DFT results

Calculations on cubic NiAlP (space group F4̄3m) with HSE06 hybrid DFT yield a calculated bandgap of 0.00 eV.
Calculations on RbMgMnTe3 (space group P21/m) with HSE06 hybrid DFT yield a calculated bandgap of 0.40 eV.
With HSE06 hybrid DFT, we obtain for monoclinic Rb₂NaNpSe₄ (space group P2/m) a calculated bandgap of 0.87 eV.
With r2SCAN+rVV10, we obtain for hexagonal BiNi₂Te₂ (space group P6₃/mmc) a calculated bandgap of 0.00 eV.
With r2SCAN+rVV10, we obtain for rhombohedral CaMgAsBr (space group R3̄m) a calculated bandgap of 2.29 eV.
Calculations on Li4OCl2 (space group I4/mmm) with HSE06 hybrid DFT yield a calculated bandgap of 6.69 eV.
With HSE06 hybrid DFT, we obtain for monoclinic CsGdBeF₆ (space group P2₁/m) a calculated bandgap of 9.61 eV.
Calculations on trigonal TlAgThCl₆ (space group P3̄1c) with r2SCAN+rVV10 yield a calculated bandgap of 3.69 eV.
With r2SCAN+rVV10, we obtain for monoclinic PbGa₂I₂Br₂ (space group C2/m) a calculated bandgap of 2.42 eV.
Calculations on CrTi(PO4)3 (space group P1) with r2SCAN+U yield a calculated bandgap of 0.24 eV.
Calculations on monoclinic Rb₂YBiTe₄ (space group P2/m) with HSE06 hybrid DFT yield a calculated bandgap of 2.19 eV.
With r2SCAN meta-GGA, we obtain for rhombohedral Fe₄Co₃ (space group R3m) a calculated bandgap of 0.00 eV.
Calculations on monoclinic Sr₂Cu₂S₃ (space group C2/m) with HSE06 hybrid DFT yield a calculated bandgap of 1.85 eV.
With r2SCAN+rVV10, we obtain for monoclinic RbTlGe₂Cl₆ (space group C2/c) a calculated bandgap of 3.58 eV.
With HSE06 hybrid DFT, we obtain for Ca2MgSbAs (space group Cmc21) a calculated bandgap of 1.64 eV.
Calculations on Na6TeO6 (space group R-3) with HSE06 hybrid DFT yield a calculated bandgap of 3.69 eV.